First-principles data

We ran LDA on Pb on the Ir site in Ir2LaB2N [I4/mmm] (1 out of 10) (remark: doubtful: it includes the strain energy of another functional's geometry) and found that its substitution energy is 4.25 eV. When Al12AgCu [C2/m] is calculated with EAM (force field), the bulk modulus B0 is 86 GPa. We ran r²SCAN on a neutral vacancy on the Pt sublattice (site 2 of 3) in AuPt5Mg2 [Pbam] (supercell size: 32 atoms, reference: pure elements) and found that its formation energy E_f is 1.49 eV. When a LuH2O2Cl(010) slab [P21/m] (film thickness 6.9 Å) is calculated with GGA-PBEsol, the calculated E_gap is 4.56 eV.